Computed values

Compound  Symmetry  System  Theory  Remark  Result
Al2O3  No. 167  (11-20) face, corundum lattice, 16.6 Å slab ending in O at both surfaces, bulk truncated between layers 0.54 Å apart, outermost O after structural relaxation in the 1×1 cell  r2SCAN  -  atomic displacement along the outward surface normal from the bulk-truncated position 0.00 Å; lateral displacement relative to the bulk-terminated position 0.00 Å; Bader charge -1.62 e; minimum O-Al distance 1.725 Å
MgO  Fm-3m  (311) surface, 16.4 Å slab, relaxed in the 1×1 cell, cut between atomic planes 0.63 Å apart, with O outermost on one side and Mg on the other, on the side cut with Mg outermost, for the O atom 1.81 Å below the outermost atom  r2SCAN  may depend on the slab's thickness  atomic displacement along the outward surface normal from the bulk-truncated position 0.10 Å; lateral displacement relative to the bulk-terminated position 0.02 Å; Bader charge -1.74 e; minimum O-Mg distance 2.081 Å; on-site magnetic moment m 0.00 μB
Cu  No. 225  step edge parallel to [010] between (100) terraces, 9-fold coordinated Cu atom (neighbors within 3.03 Å) on the stepped (301) surface with 5.3 Å wide terraces and unreconstructed single-layer steps  PBEsol  -  displacement u_⊥ from the bulk lattice site (normal to the vicinal plane, positive outwards) 0.03 Å; mean signed deviation of bond lengths from their bulk values -0.4 %; mean energy of the filled d states (E_F set to zero) -2.54 eV
NbAl3  No. 139  (001) face, D022 structure, 17.1 Å slab, relaxed in the 1×1 cell, cut between atomic planes 2.14 Å apart, with Al outermost on one side and Nb and Al on the other, on the side cut with Nb and Al outermost, for the outermost Al atom  r2SCAN  may depend on the slab's thickness  atomic displacement along the outward surface normal from the bulk-truncated position 0.21 Å; lateral displacement relative to the bulk-terminated position 0.00 Å; Bader charge 0.15 e; minimum Al-Nb distance 2.724 Å
Mo  No. 229  kink in the [1-11]-oriented step on the (110) surface, for the molybdenum atom having 7 neighbors in a 3.25 Å radius, on the unreconstructed high-index (11 7 -2) face with one kink every 7.2 Å and 8.6 Å wide terraces  PBEsol  -  displacement u_⊥ from the bulk lattice site (normal to the vicinal plane, positive outwards) -0.23 Å; mean signed deviation of bond lengths from their bulk values -3.9 %; mean energy of the filled d states (E_F set to zero) -2.13 eV
CaF2  No. 225  (111) face, fluorite-type structure, 15.7 Å slab, relaxed in the 1×1 cell, cut between atomic planes 1.57 Å apart, with F outermost on both sides, for the Ca atom 0.80 Å below the outermost atom  r2SCAN  -  atomic displacement along the outward surface normal from the bulk-truncated position -0.01 Å; lateral displacement relative to the bulk-terminated position 0.00 Å; Bader charge 1.70 e; minimum Ca-F distance 2.336 Å
WSi2  -  step along [1-10] on the (110) surface, C11b structure, unreconstructed, one layer high, from the vicinal (2 2 -1) surface with terraces 15.6 Å wide, second lowest-energy edge termination in PBEsol at midway chemical potentials, whose least coordinated atom is Si with 5 neighbours, stoichiometric, mean over the Si atoms with 8 neighbours within 3.13 Å  PBEsol  -  displacement u_⊥ from the bulk lattice site (normal to the vicinal plane, positive outwards) 0.02 Å; mean signed deviation of bond lengths from their bulk values 0.1 %
Al  Fm-3m  open step along [11-2] on the (111) surface, unreconstructed, one layer high, from the vicinal (132) surface with terraces 5.7 Å wide, for the Al atom with 9 neighbours within 3.41 Å  PBEsol  -  displacement u_⊥ from the bulk lattice site (normal to the vicinal plane, positive outwards) -0.04 Å; mean signed deviation of bond lengths from their bulk values -0.7 %
Al3Sc  No. 221  (100) face, L12 structure, 16.3 Å slab, relaxed in the 1×1 cell, cut between atomic planes 2.04 Å apart, with Al and Sc outermost on one side and Al on the other, on the side cut with Al outermost, for the Al atom 2.04 Å below the outermost atom  r2SCAN  -  atomic displacement along the outward surface normal from the bulk-truncated position 0.06 Å; lateral displacement relative to the bulk-terminated position 0.00 Å; Bader charge -0.41 e; shortest Al-Al interatomic distance 2.887 Å
RuAl  No. 221  step edge parallel to [1-10] between (110) terraces, unreconstructed single-layer step, vicinal (4 4 -1) surface, terrace width 11.9 Å, most stable edge termination in PBEsol at mid-range chemical potentials, lowest-coordinated atom 7-fold Al, excess of 0.5 Al atoms per period relative to bulk plus terraces, for the 9-fold coordinated Ru atom (cutoff 3.09 Å)  PBEsol  -  displacement u_⊥ from the bulk lattice site (normal to the vicinal plane, positive outwards) -0.06 Å; mean signed deviation of bond lengths from their bulk values -0.7 %; mean energy of the filled d states (E_F set to zero) -1.80 eV
NiSi  No. 62  (001) face, MnP-type structure, axes b < a < c, 16.7 Å slab, relaxed in the 1×1 cell, cut between atomic planes 0.93 Å apart, with Si outermost on both sides, for the outermost Si atom  r2SCAN  -  atomic displacement along the outward surface normal from the bulk-truncated position -0.19 Å; lateral displacement relative to the bulk-terminated position 0.05 Å; Bader charge 0.49 e; minimum Si-Ni distance 2.241 Å
Ru  No. 194  step edge parallel to [0001] between (10-10) terraces, vicinal surface: (6-1-50), unreconstructed, step height: one layer, terrace width: 14.8 Å, terrace termination: short d_12, edge termination: lowest PBEsol energy, min. CN: 7 (Ru), site average: Ru atoms with CN 11, r_cut = 3.15 Å  PBEsol  -  displacement u_⊥ from the bulk lattice site (normal to the vicinal plane, positive outwards) 0.00 Å; mean signed deviation of bond lengths from their bulk values -0.7 %; mean energy of the filled d states (E_F set to zero) -3.25 eV